| compound | case | functional | result |
|---|---|---|---|
| gaseous SeO(OH) | name: hydroxooxoselenium | ωB97M-V//ωB97X-D3(BJ) | proportion of Se 4p character in the extra electron's orbital in the optimised anion structure 50 %; proportion of O 2p character in the extra electron's orbital in the optimised anion structure 46 %; root-mean-square (RMS) radius of the orbital occupied by the extra electron in the geometry-optimized anion 1.6 Å |
| gaseous SeCl(OiPr) | name: chloro(isopropoxo)selenium | ωB97M-V//ωB97X-D3(BJ) | proportion of Se 4p character in the extra electron's orbital in the optimised anion structure 82 %; proportion of Cl 3p character in the extra electron's orbital in the optimised anion structure 12 %; root-mean-square (RMS) radius of the orbital occupied by the extra electron in the geometry-optimized anion 1.7 Å |